{"formula": "NaLiAuSb", "sg": "Pmmn, no. 59", "xc": "r2SCAN+rVV10", "density ρ [g/cm3]": 6.42, "E_compound − E_competing phases [meV per atom]": 31, "energy of cohesion [eV atom⁻¹]": 2.84}
{"formula": "SBr₂·H₂O", "sg": "P2₁, no. 4", "xc": "r2SCAN+D4", "density ρ [g/cm3]": 2.94}
{"formula": "LaTaO₄", "sg": "I4₁/amd, no. 141", "xc": "r²SCAN", "density ρ [g/cm3]": 6.42, "E_compound − E_competing phases [meV per atom]": 98, "energy of cohesion [eV atom⁻¹]": 7.30}
{"formula": "CuNi2TeO6", "sg": "P1", "xc": "r²SCAN", "density ρ [g/cm3]": 6.42, "energy of cohesion [eV atom⁻¹]": 4.30}
{"formula": "Li₇Si₂", "sg": "P3̄m1, no. 164", "xc": "PBE", "density ρ [g/cm3]": 1.32, "energy of cohesion [eV atom⁻¹]": 2.50, "density of states at the Fermi level [per eV per atom]": 0.24, "lab value": "Li7Si2 (Pbam): density = 1.292 g/cm³"}
{"formula": "K₂MnF₆", "sg": "Fm3̄m, no. 225", "xc": "r2SCAN+U", "density ρ [g/cm3]": 3.07, "E_compound − E_competing phases [meV per atom]": 5, "lab value": "density = 2.891 g/cm³ (cubic, K2PtCl6 type, X-ray diffraction)"}
{"formula": "Gd3CNH2", "sg": "P-3m1", "xc": "r2SCAN+rVV10", "density ρ [g/cm3]": 7.97, "E_compound − E_competing phases [meV per atom]": 98, "energy of cohesion [eV atom⁻¹]": 5.17, "density of states at the Fermi level [per eV per atom]": 0.07}
{"formula": "Hf3Os2RhP3", "sg": "Amm2", "xc": "r²SCAN", "density ρ [g/cm3]": 13.66, "E_compound − E_competing phases [meV per atom]": 35, "energy of cohesion [eV atom⁻¹]": 6.71, "density of states at the Fermi level [per eV per atom]": 0.31}
{"formula": "CaCO3", "sg": "P213", "xc": "r²SCAN", "density ρ [g/cm3]": 2.67, "E_compound − E_competing phases [meV per atom]": 57, "energy of cohesion [eV atom⁻¹]": 6.02, "lab value": "CaCO3 (R-3c): cohesive energy = 2849.3 kJ/mol (298 K, enthalpy of atomisation at 298.15 K); CaCO3 (calcite, R-3c): density = 2.72 g/cm³"}
{"formula": "Mg(OH)F", "sg": "P2₁/m, no. 11", "xc": "vdW-DF3-opt2", "density ρ [g/cm3]": 2.51, "E_compound − E_competing phases [meV per atom]": 11, "lab value": "Mg(OH)F (phase not stated): density = 2.743 g/cm³ (X-ray density, X-ray cell volume)"}
{"formula": "Ni3(BO3)2", "sg": "Pnnm", "xc": "r²SCAN", "density ρ [g/cm3]": 4.90, "E_compound − E_competing phases [meV per atom]": -8, "energy of cohesion [eV atom⁻¹]": 5.76}
{"formula": "K₂Cu₃CoO₆", "sg": "R3̄m, no. 166", "xc": "r²SCAN", "density ρ [g/cm3]": 4.04, "E_compound − E_competing phases [meV per atom]": 11, "energy of cohesion [eV atom⁻¹]": 4.06, "density of states at the Fermi level [per eV per atom]": 0.46}
{"formula": "KNaThF₆", "sg": "P3̄, no. 147", "xc": "r²SCAN", "density ρ [g/cm3]": 5.03, "E_compound − E_competing phases [meV per atom]": -7, "energy of cohesion [eV atom⁻¹]": 5.33, "lab value": "density = 4.985 g/cm³ (direct density measurement)"}
{"formula": "KCr2F6", "sg": "P4/mmm", "xc": "r²SCAN", "density ρ [g/cm3]": 3.39, "energy of cohesion [eV atom⁻¹]": 4.45, "density of states at the Fermi level [per eV per atom]": 0.237}
{"formula": "Sr₂AlTaO₆", "sg": "I4/m, no. 87", "xc": "PBE", "density ρ [g/cm3]": 6.57, "E_compound − E_competing phases [meV per atom]": -26, "energy of cohesion [eV atom⁻¹]": 6.41}
{"formula": "KFeMoO5", "sg": "Ima2", "xc": "r2SCAN+U", "density ρ [g/cm3]": 3.43, "E_compound − E_competing phases [meV per atom]": 135}
{"formula": "Ag₂SrZrO₄", "sg": "C2/m, no. 12", "xc": "PBE", "density ρ [g/cm3]": 5.55, "E_compound − E_competing phases [meV per atom]": 61, "energy of cohesion [eV atom⁻¹]": 5.20}
{"formula": "RbK2As7", "sg": "P-1", "xc": "r2SCAN+rVV10", "density ρ [g/cm3]": 3.52, "E_compound − E_competing phases [meV per atom]": 18, "energy of cohesion [eV atom⁻¹]": 2.84}
{"formula": "Re₂FeCoB₂", "sg": "Pmc2₁, no. 26", "case": "no spin", "xc": "r²SCAN", "density ρ [g/cm3]": 14.37, "energy of cohesion [eV atom⁻¹]": 6.31, "density of states at the Fermi level [per eV per atom]": 0.512}
{"formula": "ordered W₀.₅Mo₀.₅C", "sg": "P6̄m2, no. 187", "xc": "PBE", "density ρ [g/cm3]": 12.05, "E_compound − E_competing phases [meV per atom]": 2, "energy of cohesion [eV atom⁻¹]": 7.74, "density of states at the Fermi level [per eV per atom]": 0.18}
{"formula": "ScMgSi", "sg": "Pnma", "xc": "PBE", "density ρ [g/cm3]": 2.82, "E_compound − E_competing phases [meV per atom]": 79, "energy of cohesion [eV atom⁻¹]": 3.87, "density of states at the Fermi level [per eV per atom]": 0.74}
{"formula": "Tl3AsSe3", "sg": "R3m", "xc": "r²SCAN", "density ρ [g/cm3]": 7.28, "E_compound − E_competing phases [meV per atom]": 7, "energy of cohesion [eV atom⁻¹]": 2.77, "lab value": "density = 7.7 g/cm³"}
{"formula": "chalcopyrite LiInSe2", "sg": "I-42d", "xc": "PBE", "density ρ [g/cm3]": 4.29, "energy of cohesion [eV atom⁻¹]": 3.17, "lab value": "LiInSe2 (orthorhombic, Pna21): density = 4.47 g/cm³"}
{"formula": "Ta2OsIrSi2", "sg": "Pmc21", "xc": "PBE", "density ρ [g/cm3]": 14.79, "E_compound − E_competing phases [meV per atom]": 5, "energy of cohesion [eV atom⁻¹]": 7.53, "density of states at the Fermi level [per eV per atom]": 0.61}
{"formula": "Cs₃MgCl₅", "sg": "I4/mcm, no. 140", "xc": "PBE", "density ρ [g/cm3]": 2.96, "E_compound − E_competing phases [meV per atom]": -2, "energy of cohesion [eV atom⁻¹]": 3.21}
{"formula": "Ba₃Lu₂O₅Cl₂", "sg": "I4/mmm, no. 139", "xc": "PBE", "density ρ [g/cm3]": 6.31, "E_compound − E_competing phases [meV per atom]": -20, "energy of cohesion [eV atom⁻¹]": 5.73}
{"formula": "cubic Na₃PSe₄", "sg": "I4̄3m, no. 217", "xc": "r²SCAN", "density ρ [g/cm3]": 3.54, "E_compound − E_competing phases [meV per atom]": -21, "energy of cohesion [eV atom⁻¹]": 3.00}
{"formula": "KB₂H₇", "sg": "I4̄, no. 82", "xc": "PBE", "density ρ [g/cm3]": 0.99, "E_compound − E_competing phases [meV per atom]": 62, "energy of cohesion [eV atom⁻¹]": 3.15}
{"formula": "MnPt₆Zn", "sg": "Fm3̄m, no. 225", "xc": "r²SCAN", "density ρ [g/cm3]": 18.03, "energy of cohesion [eV atom⁻¹]": 5.28, "density of states at the Fermi level [per eV per atom]": 0.851}
{"formula": "orthorhombic CuS", "sg": "Cmcm, no. 63", "xc": "PBE", "density ρ [g/cm3]": 4.62, "E_compound − E_competing phases [meV per atom]": -25, "energy of cohesion [eV atom⁻¹]": 3.49, "density of states at the Fermi level [per eV per atom]": 0.30, "lab value": "CuS (P63/mmc): cohesive energy = 670.2 kJ/mol (298.15 K, atomisation enthalpy at 298 K); CuS (covellite, P63/mmc): density = 4.671 g/cm³ (synthetic material, specific gravity)"}
{"formula": "LiOs₂B", "sg": "P6₃/mmc, no. 194", "xc": "r²SCAN", "density ρ [g/cm3]": 13.42, "energy of cohesion [eV atom⁻¹]": 5.80, "density of states at the Fermi level [per eV per atom]": 0.73}
{"formula": "SrPd", "sg": "Cmcm", "xc": "r²SCAN", "density ρ [g/cm3]": 5.94, "E_compound − E_competing phases [meV per atom]": -13, "energy of cohesion [eV atom⁻¹]": 3.55, "density of states at the Fermi level [per eV per atom]": 0.24}